{"compound": "PtAu2Sn3", "space_group": "R-3c, no. 167", "system": "substitutional In impurity at the Sn site (In_Sn), substitution level 1/12", "method": "DFT-LDA", "DOS within ~0.4 eV of EF [states/eV per atom]": 0.397}
{"compound": "IrB(100)", "space_group": "P4/nmm, no. 129", "system": "8.5 Å thick film", "method": "r²SCAN", "vacuum work function [eV]": 5.19}
{"compound": "HfVF6", "space_group": "Fm-3m, no. 225", "system": "neutral F vacancy (Vac_F), supercell size: 32 atoms, reference: pure elements", "method": "TM", "remark": "doubtful: it includes the strain energy of another functional's geometry", "energy of formation [eV]": 6.59}
{"compound": "La2Ta2O5Se2", "space_group": "I4/mmm", "system": "(101) surface, 4.0 Å film", "method": "HSE", "calculated bandgap [eV]": 0.00}